Formula  Space group  System  Theory  Remark  Result
alpha-Al2O3  R-3c  (Y_{Al} + La_{Al}) complex  PBE0  -  binding energy (positive if they attract) (La_Al(+1) + Y_Al(+1) → La_Al–Y_Al(+2)) 0.37 eV; binding energy (positive if they attract) (La_Al(+1) + Y_Al(0) → La_Al–Y_Al(+1)) 0.33 eV; binding energy (positive if they attract) (La_Al(0) + Y_Al(0) → La_Al–Y_Al(0)) 0.16 eV
hexagonal BN  -  (N_{B} + Al_{B}) complex  HSE06 hybrid DFT  -  binding energy (positive if they attract) (Al_B(0) + N_B(+1) → Al_B–N_B(+1)) 0.53 eV; binding energy (positive if they attract) (Al_B(0) + N_B(0) → Al_B–N_B(0)) 0.26 eV
baddeleyite (ZrO2)  -  (F_{i} + Cl_{O}) complex  PBE0  F_i can rearrange into a lower defect  binding energy (positive if they attract) (Cl_O(+1) + F_i(-1) → Cl_O–F_i(0)) 0.83 eV; binding energy (positive if they attract) (Cl_O(0) + F_i(-1) → Cl_O–F_i(-1)) 0.71 eV
monoclinic Ga2O3  -  (Si_{Ga} + Hf_{Ga}) complex  HSE06 hybrid DFT  -  binding energy (positive if they attract) (Fermi level at the host's own trapped hole's level) -0.23 eV; binding energy (positive if they attract) (Fermi level at mid-gap) -0.23 eV; binding energy (positive if they attract) (Fermi level at the conduction band's bottom) -0.23 eV; binding energy (positive if they attract) (between neutral defects) -0.23 eV
zincblende GaP  F-43m  (H_{i} + H_{i}) complex  r2SCAN meta-GGA  -  binding energy (positive if they attract) (H_i(-1) + H_i(+1) → H_i–H_i(0)) 2.20 eV
InGaZnO4  P2/m  Al on Ga's site next to Al on Ga's site, an ordered alloy  HSE06 hybrid DFT  -  binding energy (positive if they attract) (Al_Ga(0) + Al_Ga(0) → Al_Ga–Al_Ga(0)) -0.01 eV
zincblende Si0.5Ge0.5  F-43m  (F_{i} + As_{Si}) complex, ordered alloy  HSE06 hybrid DFT  F_i can rearrange into a lower defect  binding energy (positive if they attract) (Fermi level at mid-gap) 0.35 eV; binding energy (positive if they attract) (Fermi level at the conduction band's bottom) 0.35 eV; binding energy (positive if they attract) (between neutral defects) 1.45 eV
baddeleyite-type HfO2  -  (Cu_{i} + S_{O}) complex  r2SCAN meta-GGA  S_O–Cu_i(+6) may not be converged; a level of S_O–Cu_i may be missing  binding energy (positive if they attract) (S_O(+4) + Cu_i(+2) → S_O–Cu_i(+6)) -1.35 eV
α-SnO  P4/nmm  (N_{O} + In_{Sn}) complex  HSE06 hybrid DFT  -  binding energy (positive if they attract) (Fermi level at the valence band's top) 0.28 eV; binding energy (positive if they attract) (Fermi level at mid-gap) -0.27 eV; binding energy (positive if they attract) (Fermi level at the conduction band's bottom) -0.40 eV; binding energy (positive if they attract) (between neutral defects) 0.28 eV
diamond cubic Si  -  (H_{i} + B_{Si}) complex  r2SCAN meta-GGA  -  binding energy (positive if they attract) (B_Si(-1) + H_i(+1) → B_Si–H_i(0)) 0.87 eV
wurtzite BeO  P63mc  vacancy of Be next to a vacancy of Be  r2SCAN meta-GGA  v_Be–v_Be(+2) can rearrange into a lower defect; v_Be–v_Be can rearrange into a lower defect  binding energy (positive if they attract) (v_Be(+1) + v_Be(+1) → v_Be–v_Be(+2)) -0.49 eV
monoclinic ordered Hf0.5Zr0.5O2  Pc  (La_{Zr} + C_{O}) complex, ordered alloy  HSE06 hybrid DFT  -  binding energy (positive if they attract) (Fermi level at the conduction band's bottom) -0.87 eV; binding energy (positive if they attract) (between neutral defects) 3.11 eV
4H-SiC  -  (Vac_{C} + B_{C}) complex  HSE06 hybrid DFT  -  binding energy (positive if they attract) (B_C(-1) + v_C(+2) → B_C–v_C(+1)) 1.16 eV; binding energy (positive if they attract) (B_C(-1) + v_C(+1) → B_C–v_C(0)) 0.88 eV; binding energy (positive if they attract) (B_C(-1) + v_C(0) → B_C–v_C(-1)) 0.65 eV
wurtzite AlN  P63mc  Li on Al's site next to Li on Al's site  HSE06 hybrid DFT  Li_Al–Li_Al(-4) may not be converged; Li_Al–Li_Al can rearrange into a lower defect  binding energy (positive if they attract) (Li_Al(-2) + Li_Al(-2) → Li_Al–Li_Al(-4)) -2.31 eV
zincblende AlAs  -  (C_{As} + C_{As}) complex  HSE06 hybrid DFT  -  binding energy (positive if they attract) (C_As(-1) + C_As(-1) → C_As–C_As(-2)) -0.62 eV
A-La2O3  -  (Vac_{La} + N_{O}) complex  r2SCAN meta-GGA  the host may rearrange around N_O–v_La(0); the host may rearrange around N_O(+3); N_O(+3) may not be converged  binding energy (positive if they attract) (N_O(+3) + v_La(-3) → N_O–v_La(0)) 2.87 eV
bixbyite In2O3  Ia-3  (Mo_{In} + F_{O}) complex  r2SCAN meta-GGA  -  binding energy (positive if they attract) (F_O(+1) + Mo_In(+3) → F_O–Mo_In(+4)) -1.18 eV; binding energy (positive if they attract) (F_O(+1) + Mo_In(+2) → F_O–Mo_In(+3)) -0.83 eV; binding energy (positive if they attract) (F_O(+1) + Mo_In(+1) → F_O–Mo_In(+2)) -0.48 eV
rutile SnO2  -  (Nb_{Sn} + Al_{Sn}) complex  PBE0  -  binding energy (positive if they attract) (Al_Sn(0) + Nb_Sn(+1) → Al_Sn–Nb_Sn(+1)) 0.15 eV; binding energy (positive if they attract) (Al_Sn(-1) + Nb_Sn(+1) → Al_Sn–Nb_Sn(0)) 0.52 eV
zincblende GaSb  -  (H_{i} + Te_{Sb}) complex  HSE06 hybrid DFT  the host may rearrange around Te_Sb–H_i(0); the host may rearrange around H_i(-1)  binding energy (positive if they attract) (Fermi level at the conduction band's bottom) 0.73 eV
zincblende InP  -  (N_{P} + Be_{In}) complex  r2SCAN meta-GGA  -  binding energy (positive if they attract) (Be_In(-1) + N_P(0) → Be_In–N_P(-1)) -0.13 eV
cubic C  Fd-3m  (Ge_{C} + B_{C}) complex  HSE06 hybrid DFT  -  binding energy (positive if they attract) (Fermi level at the valence band's top) 1.16 eV; binding energy (positive if they attract) (Fermi level at mid-gap) -0.92 eV; binding energy (positive if they attract) (Fermi level at the conduction band's bottom) -0.92 eV; binding energy (positive if they attract) (between neutral defects) 0.66 eV
anatase TiO2  -  (Nb_{Ti} + Mg_{Ti}) complex  HSE06 hybrid DFT  the host may rearrange around Mg_Ti–Nb_Ti(+1)  binding energy (positive if they attract) (Mg_Ti(0) + Nb_Ti(+1) → Mg_Ti–Nb_Ti(+1)) 0.04 eV
tetragonal ZrSiO4  I4_1/amd  (N_{O} + Al_{Si}) complex  PBE0  the host may rearrange around Al_Si–N_O(+2)  binding energy (positive if they attract) (Al_Si(-1) + N_O(+3) → Al_Si–N_O(+2)) 3.18 eV
alpha-quartz GeO2  P3121  P on Ge's site next to a vacancy of O  HSE06 hybrid DFT  -  binding energy (positive if they attract) (P_Ge(+1) + v_O(0) → P_Ge–v_O(+1)) -1.04 eV